NaSi2N3 (space group Imm2)
functional: r2SCAN+rVV10
net magnetic moment μ: 0.00 μ_B/atom

Pt7RuV4 (space group Cmm2, orthorhombic)
functional: DFT (LDA)
net magnetic moment μ: 0.00 μ_B/atom

Y2Si2O7 (space group P4_12_12, tetragonal)
functional: hybrid DFT (HSE06)
net magnetic moment μ: 0.00 μ_B/atom

Ca3Cd7(OH)10Cl10 (space group P3m1)
functional: HSE06+D3
net magnetic moment μ: 0.00 μ_B/atom

WTl2O6 (space group P2/c, monoclinic)
functional: hybrid DFT (HSE06)
net magnetic moment μ: 0.00 μ_B/atom

AgPd14CsBS2 (space group P1, triclinic)
functional: DFT-PBEsol
net magnetic moment μ: 0.00 μ_B/atom

La2BaO4 (space group Cmcm, orthorhombic)
functional: DFT (r2SCAN)
net magnetic moment μ: 0.00 μ_B/atom

CsKAgPO4 (space group Pnma)
functional: DFT (r2SCAN)
net magnetic moment μ: 0.00 μ_B/atom